| Crystal | Space group | Case | observed | Theory | Result |
|---|---|---|---|---|---|
| CoPt | P4/nmm | superlattice, 2/2 stacking | CoPt (P4/mmm): formation enthalpy = -26.8 kJ/mol, or -0.139 eV/atom (ordered) | PET-OMat-S (machine-learned potential) | heat of formation -0.06 eV/atom |
| SnS2 | - | sheet, two layers, parallel, S over S | - | LDA | IP 6.86 eV |